First-principles data

formula; system; theory; remark; result
rearranged amorphous Si3N4 with NH2 and NH groups; one impact of a neutral 15 eV Ar atom, incident along the normal, aimed at a point 0.1 Å from the highest Si atom, on a line that passes 0.60 Å from H 0.7 Å above the top and 0.66 Å from N at the top, slab at 0 K, at the moment of the greatest force on the projectile; r2SCAN molecular dynamics; "one trajectory, not a mean; a learned potential made the glass"; "force on the bombarding species 12.4 eV/Å; separation between the projectile and its nearest N neighbour 1.92 Å; depth of the impinging particle referenced to the topmost atom of the host (positive downwards) -1.48 Å"
reaction Ru(C6H6)(tmm)* + O* → Ru(cyclo[CCHCHCHCHCH])(tmm)* + OH* on Ru(0001); tmm: trimethylenemethane; harmonic transition-state theory on RPBE//rev-vdW-DF2; -; "log10(k_f/s⁻¹) at 200 °C, per site at unit coverages -2.9; log10(k_f/s⁻¹) at 300 °C, per site at unit coverages -0.2; log10(k_f/s⁻¹) at 400 °C, per site at unit coverages 1.7; base-10 logarithm of the per-site reverse rate constant in s⁻¹ at 300 °C and unit coverages -11.7"
initially bare Cu(111), after adsorbing 13.7 I per nm²; reaction I(g) → I(surface), 0.66 nm² cell; RPBE//r2SCAN+rVV10; "r2SCAN+rVV10 missed its lab check; a rebuilt layer, which a real surface needn't reach; r2SCAN+rVV10's magnetism here may be an artefact"; mean energy change of the reaction on going from zero to this coverage -1.49 eV
Cl-terminated Si(100)-(2×1), one Cl per surface dimer atom; reaction SiH3Cl → SiH3* + Cl* (opening one of the surface's Si-Si bonds), 1.18 nm² cell; optB88-vdW//r2SCAN+rVV10; not checked against measurements; energy change of reaction from isolated reactants to adsorbed products 1.43 eV